Calculated properties

PBE predicts that LaCoZn2 (Cmcm) has a shear modulus μ of 26 GPa and a tensile modulus of 70 GPa.